According to r²SCAN+rVV10, HfCl4 adsorbed on a full inhibitor layer of tris(dimethylamino)(methyl)silane (bound by SiMe(NMe2)3 + H* → SiC5H15N2* + C2H7N; 1.4 per nm²) on amorphous SiO₂ surface with an OH density of 4.1 nm⁻² (1.45 nm² cell) (remark: not checked against measurements; one patch of a glass that a learned potential made; the slab has a lower form) has an adsorption energy of the intact molecule, negative when bound of -0.85 eV.

According to ωB97M-V/SMD//B3LYP-D4, HF-induced splitting of SiF₃-OSi(OH)₃ (SiO₂ model cluster) at its Si–O bond with H₃O⁺ as co-reactant under aqueous conditions (3 further explicit waters, etchant at 1 mol/L, its parts already together, associative path) (remark: this method missed its lab check) has a ΔG(separated reactants → adduct IM3) at 25 °C of 16.1 kJ/mol, a fourth transition-state free energy with respect to infinitely separated reactants (silicon–oxygen bond cleavage, 25 °C) of 37.0 kJ/mol and a G(product complex) − G(separated reactants) at 25 °C of 24.4 kJ/mol.

According to vdW-DF2, Ti(OMe)4 adsorbed on bare Ir(111) (coverage 0.98 per nm², intact) has a closest bonding distance of adsorbate Ti to surface Ir of 2.52 Å.

According to r²SCAN+rVV10 on rescaled r²SCAN geometries, the V_Ru–C complex in RuAl [Pm-3m] (C next to 2 Al and 3 Ru) (remark: not checked against measurements; a site further from the vacancy may bind it more) has a ZPE-uncorrected E_bind(C_i–vacancy) with attraction taken as positive of 0.01 eV and an energy released when the vacancy captures an interstitial C atom (positive if exothermic, with r²SCAN zero-point correction) of 0.01 eV.

At the ωB97M-V/SMD//B3LYP-D4 level, the aqueous oxidation of the Si-H bond of SiH-H on an edge of a ten-atom cage cut from silicon and capped with H, as on a (100) face (a cluster model of silicon) by peracetic acid (3 further explicit waters, etchant at 1 mol/L, multistep oxidation) (remark: this method missed its lab check) shows a ΔE_elec of the reactant complex vs. separated reactants of -33.8 kJ/mol, a TS1 electronic energy relative to infinitely separated reactants (Si-O bond forming, 2 H transfers) of 36.8 kJ/mol, an electronic energy of the intermediate (IM, adduct) relative to the separated-reactant asymptote of 34.6 kJ/mol, an electronic energy of the second transition state relative to the separated reactants (H-O forms, Si-H breaks, O-O breaks and H transfer) of 78.7 kJ/mol and an electronic energy of the exit-channel complex relative to the separated-reactant asymptote of -459.5 kJ/mol.

According to transition-state theory on optB88-vdW//r²SCAN+rVV10, the reaction Ru(chd)(CO)3 → Ru(chd)(CO)2* + CO* (with further changes of bonds; Ru(chd)(CO)3 = tricarbonyl(1,3-cyclohexadiene)ruthenium) on bare C54 TiSi₂(001) surface (1.57 nm² cell, gas at 10 Pa) (remark: r2SCAN+rVV10 missed its lab check on sticking probabilities; includes a rearrangement of the surface; other bonds change too; the adsorbed molecule has a nearly broken bond; the slab has a lower form; with estimated vibrations) has an Arrhenius activation energy for reaction from the adsorbed state (250 °C) of 0.73 eV and a lg(k/s⁻¹) for the reaction starting from the adsorbed state, 250 °C of 6.1.

According to ωB97M-V/SMD//B3LYP-D4, the reaction between Si(OH)₂(CH₃)₂ and H₃PO₄ in aqueous solution giving Si(OH)(CH₃)₂(OP(O)(OH)₂) and H₂O (undissociated molecules at 1 mol/L in pure water, no explicit solvent) (remark: checked against only a few measurements) has a ΔG_rxn at 25 °C of -2.1 kJ/mol and an electronic reaction energy of -22.5 kJ/mol.

According to transition-state theory on r²SCAN+rVV10, the reaction [C2H6N]* + Hf(OiPr)4 → OiPr* + [C2H6N]Hf(OiPr)3 (Hf(OiPr)4 = tetraisopropoxohafnium) at a full inhibitor layer of bis(dimethylamino)dimethylsilane (bound by SiMe2(NMe2)2 → SiC4H12N* + C2H6N*; 1.3 per nm²) on bare W(110) slab (1.48 nm² cell, gas at 10 Pa) (remark: not checked against measurements; from a constrained structure, not a true saddle; with estimated vibrations) has a log10 of the net rate per site in s⁻¹ at 150 °C, for this reaction in the absence of competing ones of -17.0, a log10 of the net rate per site in s⁻¹ at 250 °C, for this reaction in the absence of competing ones of -14.9 and a log10 of the net rate per site in s⁻¹ at 350 °C, for this reaction in the absence of competing ones of -13.4.

At the r²SCAN+rVV10 level, a freestanding (010)-oriented HfO₂ thin film 6 cation layers thick, cut from the ferroelectric orthorhombic Pca2_1 phase (polar axis c, with 1 H2O taken up on each face per 26 Å² cell) (remark: not checked against measurements) shows a mean cation–O bond length for 2-coordinate O at the surface of 1.97 Å, a ⟨q_Bader⟩ of surface O_2c of -1.22 e, a mean cation–O bond length for 4-coordinate O at the surface of 2.19 Å, a ⟨q_Bader⟩ of surface O_4c of -1.36 e, a mean metal–ligand bond length of surface OH species attached to 1 metal centre of 2.03 Å and a mean Bader charge of surface μ_1-OH of -0.66 e.

At the r²SCAN+rVV10 level, the reaction Si-N + H2O → Si-OH + H-N of one molecule with one Si-N bond in Si₂N₂O glass (at one 1.79 Å bond picked for a low transition state, with the attacked Si bonded to 4 N, and the leaving N to 3 Si at angles of 93° and 156° to the bond, before the molecule comes) (remark: a learned potential made the glass) shows a Bader atomic charge Q of the attacked silicon centre of 3.08 e and a leaving N Bader charge of -2.30 e.

According to r2SCAN meta-GGA, an unsupported 1.75-nm-thick nanosheet with (100) faces, made of CoSi [P2₁3] (32 atomic layers, both faces Co/Si-terminated and cut 0.87 Å above the next Co/Si layer) (remark: this method missed its lab check on elements' work functions; magnetic here, unlike the bulk, perhaps spuriously) has a work function Φ of 4.51 eV.

At the r2SCAN meta-GGA level, V_O + 1H defect complex in a-InGaZnO₄ (270 K/ps quench) (charge 0, with H bonded to In at 1.79 Å, Zn at 1.96 Å, and 2.50 Å from the nearest O) (remark: a learned potential made the glass) shows a Bader charge of H of -0.44 e.

At the r2SCAN meta-GGA level, an interstitial hydrogen atom (Hᵢ) in rutile TiO₂ (charge +1) shows a Bader atomic charge at a single Ti site (distance to defect centre: 2.6 Å) of 2.33 e, a Bader atomic charge at a single O site (distance to defect centre: 2.9 Å) of -1.18 e, a 2-atom average of the Ti net atomic charge (Bader) at 3.1 Å from the defect center of 2.34 e, a 2-atom average of the O net atomic charge (Bader) at 3.2 Å from the defect center of -1.17 e, a Bader atomic charge at a single O site (distance to defect centre: 4.0 Å) of -1.16 e and a 2-atom average of the O net atomic charge (Bader) at 4.2 Å from the defect center of -1.15 e.

At the transition-state theory on HSE06-D3(BJ)//r²SCAN+rVV10 level, tetrakis(dimethylamido)hafnium adsorbed on a full inhibitor layer of CF3COOH (bound by CF3COOH + NH2* → C2O2F3* + NH3; 3.4 per nm²) on a-Si₃N₄ surface bearing 4.3 NH₂ groups and 4.3 NH groups per nm² (1.16 nm² cell, gas at 10 Pa) (remark: not checked against measurements; one patch of a glass that a learned potential made; the slab has a lower form; with estimated vibrations) shows a log10 θ_eq of the intact molecule at 250 °C, neglecting reactions of -10.4.

At the transition-state theory on optB88-vdW//r²SCAN+rVV10 level, the reaction [C4H8O]H* + Ru(EtCp)2 → [C4H8O]Ru(EtCp)* + EtCpH (Ru(EtCp)2 = bis(ethylcyclopentadienyl)ruthenium) at a full inhibitor layer of butanal (bound by butanal + H* → C4H9O*; 3.0 per nm²) on hydroxylated m-ZrO₂(-111) with 4.5 bridging OH/nm² (1.33 nm² cell, gas at 10 Pa) (remark: not checked against measurements; the separated products may be too high; with estimated vibrations) shows an E_a for desorption of the gaseous product (Arrhenius, 250 °C) of 0.44 eV and a log10 of the desorption rate constant of the gaseous product in s⁻¹ at 250 °C of 12.1.

According to DFT-LDA, perovskite SrTiO₃ with 4 Ti replaced by Zr in a supercell of 8 formula units (one quasi-random cell, stress-free, space group Cc, pseudocubic axes a ≤ b ≤ c, single domain at 0 K and fixed strain) (remark: the same calculation in r2SCAN+rVV10 missed its lab check; the cell is polar, so this may be a frozen ferroelectric's response; omits the quantum motion that keeps real SrTiO3 non-polar) has a Tr(ε_static)/3 of 64.8, an ε_s along a of 76.5, a static κ along the b axis of 58.9 and a static dielectric tensor component ε_cc of 58.9.

According to r2SCAN meta-GGA, nitrogen incorporated in place of oxygen in an amorphous In-Ga-O network (In-to-Ga ratio of 1 to 5) (at an O site originally bonded to Ga at 1.84 Å, Ga at 1.84 Å, Ga at 1.92 Å) (remark: a learned potential made the glass; not checked against measurements, and a related check on crystals missed; the RPA puts such levels lower in energy; one site in one model; includes a lasting rearrangement of the glass) has a (+1/-1) defect level below the bottom of the conduction band of 0.85 eV.

At the transition-state theory on r²SCAN+rVV10 level, the reaction Si-O + H2O → Si-OH + H-O of one molecule with one Si-O bond in a-SiOₓ (x = 1.75, Si₄₀O₇₀ model) (at one 1.62 Å bond picked as typical, with the attacked Si bonded to 4 O, and the leaving O to 2 Si at an angle of 125° to the bond) (remark: not checked against measurements; the glass is a bond-switching model; the highest of 2 saddles; no tunnelling or back reaction) shows a log10(A/s⁻¹) at 25 °C (ZPE term included in A) of 12.7, a base-10 logarithm of the unimolecular rate constant in s⁻¹ for reaction of the pre-reactive complex at 400 °C of -0.5, a log₁₀ k_eff (effective rate per bond in s⁻¹, equilibrium with 1 bar gas, 400 °C) of -3.6, a log10(A/s⁻¹) at 400 °C (ZPE term included in A) of 11.7, a base-10 logarithm of the unimolecular rate constant in s⁻¹ for reaction of the pre-reactive complex at 900 °C of 4.4 and a log₁₀ k_eff (effective rate per bond in s⁻¹, equilibrium with 1 bar gas, 900 °C) of 0.2.

According to optB88-vdW//rev-vdW-DF2, N(CH₃)₂ loss from MoO(N(CH₃)₂)* to give MoO* + N(CH₃)₂* on molybdenum (110) (remark: this method puts whole depositions too far uphill) has a ΔE_rxn (species adsorbed separately) of 0.39 eV.

According to r²SCAN+rVV10 on r²SCAN geometries, interstitially incorporated Zn in amorphous MgAl₂O₄ (charge +2, Fermi level at mid-gap, mean over cells' lowest sites) (remark: not checked against measurements; a learned potential made the glass) has a solution energy with bulk zinc as the reference state of 0.40 eV and an insertion energy relative to an isolated Zn atom of -1.29 eV.

At the r²SCAN+rVV10 level, a single Cu adatom at an A-type step on Cu(111) with Mg in every other edge site (remark: the adatom is metastable, as it's lower once it enters or rearranges the surface; the added element's arrangement is assumed) shows a distance to the nearest Cu atom at the step's foot of 2.33 Å, a Bader net atomic charge at the bottom of the step of -0.25 e and a size of the Hirshfeld local spin moment at the step foot of 0.00 μB.

According to r²SCAN with semicore states, an O atom (bonded to 4 In at 2.17 to 2.49 Å) in In₂O₃ in the amorphous phase (defect-free, quenched sample 2) (remark: such values missed their lab check; a learned potential made the glass) has a ¹⁷O quadrupole coupling C_Q (eQV_zz/h) of 1.53 MHz.

According to PBE0-D3(BJ), the gas-phase reaction RuCp(SiH3)(CO)2 → RuCp(CO)2 + SiH3 (remark: not checked against measurements) has a bond dissociation enthalpy (BDE) at 298 K of 299.1 kJ/mol and a reaction entropy at 298 K and 1 bar of 172 J/(mol K).

According to r²SCAN+rVV10, an interstitial aluminum atom (Alᵢ) in rhombohedral Bi₂Te₃ [R-3m] has a d_NN(Al–Te) at q = +3 of 2.58 Å and a d_NN(Al–Te) at q = +1 of 2.66 Å.

According to r2SCAN meta-GGA, P substituting for Al at the Σ5 (310)[001] symmetric tilt grain boundary in L1_2-Al₃Sc (one solute atom per 1.06 nm²) (remark: not checked against measurements) has a minimum segregation energy over all sites, relative to a substitutional site in bulk Al₃Sc (negative if bound) of -1.08 eV.

According to PW6B95-D3(BJ)//ωB97X-D3(BJ), the gas-phase reaction MoCl5 + Si(NH2)(OSiH3)3 → Mo(NH2)Cl4 + SiCl(OSiH3)3 (second reactant: a molecular model of an amino group on oxide; surface modeled: silicon oxynitride) (remark: not checked against measurements) has a Δ‡H at 298 K (doublet PES, referenced to separated reactants) of -1.1 kJ/mol.

According to CCSD(T)//ωB97X-D3(BJ), the dissociation of BrCN into CN and Br in the gas phase (parent molecule: cyanogen bromide) (remark: not checked against measurements) has a D_0 of 3.71 eV.

According to RPBE//r²SCAN+rVV10, the reaction Ge2H6(g) → GeH3* + GeH3* (dissociative adsorption; GeH3 goes to the Si atom and GeH3 to the P atom) at the two atoms of one dimer (bare Si and bare P) on otherwise H-covered Si(001) with a (2×1) reconstruction (2.36 nm² cell) (remark: not checked against measurements) has an energy of adsorption before reaction, with negative values for bound states of 0.37 eV and a reaction energy ΔE, separated reactants → product of 0.04 eV.

At the transition-state theory on r²SCAN+rVV10 level, the reaction O-H* + HfCp2Cl2 → O-Hf(C5H5)Cl2* + CpH (HfCp2Cl2 = dichlorobis(cyclopentadienyl)hafnium) on Cu native-oxide surrogate, Cu₂O(100) with 5.6 bridging OH per square nanometer (1.43 nm² cell, gas at 10 Pa) (remark: this method missed its lab check on sticking probabilities; with estimated vibrations) shows a log10 of the pre-exponential factor for the reaction from the adsorbed state in s⁻¹ at 250 °C of 12.8 and a lg(k/s⁻¹) for the reaction starting from the adsorbed state, 250 °C of 0.9.

At the r2SCAN meta-GGA level, a carbon–germanium defect pair (CO–GeAl) in sapphire (Al₂O₃) (charge -1, C1 symmetry, atom: the defect's C, with 1 Ge and 3 Al as neighbours) shows a maximum eigenvalue of the atom's 3×3 on-site Hessian block (all other atoms frozen) of 46.6 eV/Å², a self-force constant along the middle principal axis with the rest of the lattice frozen of 33.8 eV/Å² and a self-force constant along the softest principal axis with the rest of the lattice frozen of 16.3 eV/Å².

At the r²SCAN+rVV10 level, the reaction 1/2 O2(g) → O(surface) on Rh(100) surface carrying 0.9 adsorbed oxygen atoms per nm², with no termination before adsorption (1.15 nm² cell) (remark: this method missed its lab check; its electronic state is in doubt) shows a mean energy change of the reaction on going from zero to this coverage of -2.33 eV.

According to binary-encounter-Bethe (BEB) theory on Hartree-Fock orbitals with an ωB97M-V threshold, gaseous P(SH) (name: (sulfanyl)phosphorus) (remark: not checked against measurements; a ground state's spin is unsure) has a Maxwell-averaged electron ionisation rate coefficient ⟨σv⟩ at T_e = 2 eV of 4.1e-16 m³/s, a Maxwell-averaged electron ionisation rate coefficient ⟨σv⟩ at T_e = 3 eV of 2.7e-15 m³/s, a Maxwell-averaged electron ionisation rate coefficient ⟨σv⟩ at T_e = 5 eV of 1.5e-14 m³/s and a Maxwell-averaged electron ionisation rate coefficient ⟨σv⟩ at T_e = 10 eV of 6.6e-14 m³/s.